First-principles data

Within DFT-PBE, Li$_{2}$PtAl in No. 216 is found to have a density of 7.07 g/cm3, an energy above the convex hull of competing phases of -71 meV per atom, a cohesive energy of 3.75 eV/atom and a DOS at E$_{F}$ of 0.35 per eV per atom.
LiAl(SO$_{4}$)$_{2}$ in No. 81 was studied in DFT-HSE06, where its calculated smallest valence-to-conduction band separation at the same k-point equals 7.73 eV, its density equals 2.04 g/cm3 and its energy above the convex hull of competing phases equals 36 meV per atom.